Computed values

Q: What does rev-vdW-DF2 give for SiH2I* dissociation to SiHI* + H* on the CoSi2(110) surface exposing both Co and Si?
A: The Si-H separation at the saddle point for the dissociating bond is 2.28 Å, the abs(ν_imag) at the TS, rigid slab is 423 cm^-1, the net QTAIM charge on the adsorbate in the transition state is -0.06 e and the zero-point energy correction to the forward activation energy is -0.06 eV.

Task: estimate the rev-vdW-DF2 result for the reaction SiH3CH3* → SiH2CH3* + H* on Si-terminated NiSi2(111) precovered with 7.8 CO per nm² (1.15 nm² cell) (remark: the layer has a lower arrangement that the search missed; the surface itself rearranges; the layer is metastable).
Answer: Si-H separation at the saddle point for the dissociating bond 1.71 Å, abs(ν_imag) at the TS, rigid slab 284 cm^-1, net QTAIM charge on the adsorbate in the transition state -0.09 e and zero-point energy correction to the forward activation energy -0.06 eV

Q: What does rev-vdW-DF2 give for the reaction SiHCl3* → SiCl3* + H* on Si-terminated NbSi2(10-12) precovered with 5.2 I per nm² (1.53 nm² cell)?
A: The Si-H separation at the saddle point for the dissociating bond is 1.64 Å, the abs(ν_imag) at the TS, rigid slab is 173 cm^-1, the net QTAIM charge on the adsorbate in the transition state is -0.36 e and the zero-point energy correction to the forward activation energy is -0.10 eV.

Task: estimate the rev-vdW-DF2 result for SiH4(ads) → SiH3(ads) + H(ads) on TaSi2(10-12) (Si termination, Ta precoverage 17.7 nm⁻²) (lateral cell area: 1.53 nm²) (remark: the layer has a lower arrangement that the search missed).
Answer: Si-H separation at the saddle point for the dissociating bond 2.21 Å, abs(ν_imag) at the TS, rigid slab 428 cm^-1, net QTAIM charge on the adsorbate in the transition state -1.29 e and zero-point energy correction to the forward activation energy -0.09 eV

Task: estimate the rev-vdW-DF2 result for dissociation of adsorbed SiH3CH3 into SiH2CH3* and H* on Si-terminated Mo3Si(110) bearing 3.0 CO per nm² (lateral cell area: 1.35 nm²).
Answer: Si-H separation at the saddle point for the dissociating bond 1.73 Å, abs(ν_imag) at the TS, rigid slab 66 cm^-1, net QTAIM charge on the adsorbate in the transition state -0.52 e and zero-point energy correction to the forward activation energy -0.04 eV

Q: What does rev-vdW-DF2 give for the elementary step SiH3CH3* → SiH2CH3* + H* on the F-precovered (7.6 per nm²) Si-terminated PtSi(011) surface, axes b < a < c (lateral cell area: 1.58 nm²) (remark: the layer has a lower arrangement that the search missed; the saddle has no imaginary mode on a rigid slab; the surface itself rearranges; counts from the reactant's rearranged layer; the top may be too high, as its layer is in a higher form than the reactant's; may include a further rebuilding of the surface)?
A: The Si-H separation at the saddle point for the dissociating bond is 2.37 Å, the net QTAIM charge on the adsorbate in the transition state is 0.53 e and the zero-point energy correction to the forward activation energy is -0.03 eV.

Task: estimate the rev-vdW-DF2 result for decomposition of Si2H6* to SiH3SiH2* + H* on Ru/Si-terminated RuSi(110) in the CsCl structure type, preloaded with 14.4 Si/nm² (lateral cell area: 0.97 nm²).
Answer: Si-H separation at the saddle point for the dissociating bond 1.63 Å, abs(ν_imag) at the TS, rigid slab 225 cm^-1, net QTAIM charge on the adsorbate in the transition state -0.15 e and zero-point energy correction to the forward activation energy -0.07 eV

Q: What does rev-vdW-DF2 give for the Si2H6* → SiH3SiH2* + H* step on a NiSi(111) slab with Ni/Si termination and 0.6 iPr-dad per nm² already adsorbed (1.54 nm² cell, iPr-dad: 1,4-diisopropyl-1,4-diazabutadiene)?
A: The Si-H separation at the saddle point for the dissociating bond is 1.98 Å, the abs(ν_imag) at the TS, rigid slab is 502 cm^-1, the net QTAIM charge on the adsorbate in the transition state is -0.09 e and the zero-point energy correction to the forward activation energy is -0.05 eV.

Task: estimate the rev-vdW-DF2 result for the reaction SiH4* → SiH3* + H* on Si-terminated MnP-type RhSi(011) (axes b < a < c) precovered with 12.6 Si per nm² (lateral cell area: 1.58 nm²) (remark: the search may have missed a lower arrangement of the layer).
Answer: Si-H separation at the saddle point for the dissociating bond 1.66 Å, abs(ν_imag) at the TS, rigid slab 267 cm^-1, net QTAIM charge on the adsorbate in the transition state -0.17 e and zero-point energy correction to the forward activation energy -0.06 eV

Q: What does rev-vdW-DF2 give for Si3H8* → SiH3SiHSiH3* + H* on Si-terminated C54-TiSi2(111) with preadsorbed N(CH3)2 at 3.7 nm⁻² (lateral cell area: 1.36 nm²) (remark: the layer rearranges into a higher form than its reference, and a lower one may exist)?
A: The Si-H separation at the saddle point for the dissociating bond is 2.15 Å, the abs(ν_imag) at the TS, rigid slab is 423 cm^-1, the net QTAIM charge on the adsorbate in the transition state is -0.87 e and the zero-point energy correction to the forward activation energy is -0.04 eV.

Task: estimate the rev-vdW-DF2 result for the reaction SiHF2* → SiF2* + H* on Mo/Si-terminated tetragonal MoSi2(110) (remark: the saddle has no imaginary mode on a rigid slab; the saddle is mainly another motion than the bond's breaking).
Answer: Si-H separation at the saddle point for the dissociating bond 2.52 Å, net QTAIM charge on the adsorbate in the transition state -0.48 e and zero-point energy correction to the forward activation energy -0.05 eV

Task: estimate the rev-vdW-DF2 result for the SiH3CH3* → SiH2CH3* + H* step on Ni-terminated δ-Ni2Si(100), indexed with b < a < c, at an Si precoverage of 13.4 nm⁻² (lateral cell area: 1.05 nm²) (remark: the surface itself rearranges).
Answer: Si-H separation at the saddle point for the dissociating bond 1.86 Å, abs(ν_imag) at the TS, rigid slab 215 cm^-1, net QTAIM charge on the adsorbate in the transition state -0.34 e and zero-point energy correction to the forward activation energy -0.06 eV

Task: estimate the rev-vdW-DF2 result for the reaction SiH2I2* → SiHI2* + H* on Si-terminated tetragonal WSi2(112) precovered with 4.8 CH3 per nm² (lateral cell area: 1.24 nm²) (remark: the surface itself rearranges; the layer rearranges into a higher form than its reference, and a lower one may exist).
Answer: Si-H separation at the saddle point for the dissociating bond 1.71 Å, abs(ν_imag) at the TS, rigid slab 319 cm^-1, net QTAIM charge on the adsorbate in the transition state -0.35 e and zero-point energy correction to the forward activation energy -0.12 eV